Computed values

Q: What does PBE give for SmCo3B2 [P6/mmm] (spin-restricted)?
A: The bulk modulus is 203 GPa.

Task: estimate the r²SCAN result for MgRhF6 [R-3].
Answer: energy to give off F2 2.69 eV per molecule and mass that the first step gives off as F2 7.9 %

Q: What does HSE06 give for beta-Ag3VO4?
A: The computed least direct gap is 2.36 eV.

Q: What does r²SCAN give for Ba2SrY4O9 [R32]?
A: The formation energy is -3.50 eV/atom.

Task: estimate the r²SCAN+rVV10 result for Cs4KBr5 [P4/mmm].
Answer: density 4.35 g/cm³, energy above competing phases 16 meV/atom and cohesive energy 3.17 eV/atom

Task: estimate the r²SCAN+rVV10 result for NiCoFe2Se8 [P-1].
Answer: formation energy -0.33 eV/atom

Task: estimate the HSE06 result for CsRb2Au3Bi2 [R3m].
Answer: computed least direct gap 1.71 eV

Q: What does PBE give for EuRh5InAs2 [P4/mmm]?
A: The density is 10.01 g/cm³, the cohesive energy is 4.89 eV/atom and the states at Fermi level is 0.94 per eV per atom.

Q: What does r²SCAN+D4 give for AsN3S20Cl4 [P1]?
A: The formation energy is -0.01 eV/atom.

Task: estimate the optB86b-vdW result for P [R-3m].
Answer: formation energy 0.10 eV/atom
Measurements on P (red) find a formation enthalpy of -18.4 kJ/mol, or -0.191 eV/atom (298 K, relative to white phosphorus).

Q: What does PBE give for Na3TaS4 [I-43m]?
A: The volume is 23.5 Å³/atom.

Q: What does r²SCAN+U give for Ba2CuMoO6 [I4/mmm]?
A: The density is 6.57 g/cm³.